DFT results

wurtzite cadmium selenide [P63mc], Pt_{i} defect, chemical potentials referenced to the elemental phases
functional: HSE06
remark: a lower state may be missing; a hybrid suits this metal reservoir poorly; not checked against measurements
defect formation energy with EF halfway between the VBM and CBM: 1.51 eV
energetically most favorable charge state, Fermi level halfway between VBM and CBM: 0.00 e
formation energy in the +2 charge state with the Fermi level at the valence band maximum: 0.56 eV
formation energy in the +1 charge state with the Fermi level at the valence band maximum: 0.94 eV
formation energy in the 0 charge state with the Fermi level at the valence band maximum: 1.51 eV